Computed values

Crystal, Space group, Case, Functional, Elastic strain energy [meV atom⁻¹], "Uniaxial stress (+ tensile, − compressive) [GPa]"
Ca2Cu2PAs, "P-6m2, hexagonal", "+1.6% strain along [1-100], no Poisson relaxation", r2SCAN meta-GGA, 2.687, 2.828